Simulation summary

Crystal & Case & Theory & Result \\
\hline
the reactant complex of the gas-phase ligand exchange TaBr5 + SiH2I2 → TaBr4I + SiH2BrI & singlet & ωB97X-D3(BJ) & entropy change from the isolated reactants at 298 K and 1 bar -167.7 J/(mol K); Σq_Hirshfeld (atoms of reactant 1) -0.18 e \\
the reactant complex of the gas-phase protolysis Ni(tmeda)Cl2 + HN(CH3)2 → Ni(N(CH3)2)(tmeda)Cl + HCl & triplet; tmeda: tetramethylethylenediamine & ωB97X-D3(BJ) (ωB97X-V for some structures) & entropy change from the isolated reactants at 298 K and 1 bar -181.0 J/(mol K) \\